| crystal | space group | system | lab value | functional | computed E_gap [eV] |
|---|---|---|---|---|---|
| InGaAl2N4 | I-4 | at 5 GPa | - | GW (G0W0 from PBE) | 3.48 |
| Hf2Zr3O10 | I4/mmm | - | - | PBE | 3.37 |
| Mn3PdN | P-4m2 | on the lattice of Mn3AgN | - | PBEsol | 0.00 |
| Ta-Nb-W-Co compound Ta₂NbWCo₁₂ | I4/mmm | - | - | rev-vdW-DF2 | 0.00 |
| AgCuNiSn | F-43m | +1% biaxial strain in the (001) plane | - | PBE | 0.00 |
| cinnabar mercuric telluride | - | - | HgTe (phase not stated): band gap 0.0 eV (zero-gap material) | PBE0 | 1.71 |
| AlBNP | P-6m2 | on the lattice of AlBNAs | - | HSE06 | 0.51 |
| ScTi4TaGa8 | C2/m | -1% uniaxial strain along [001] | - | PBE | 0.00 |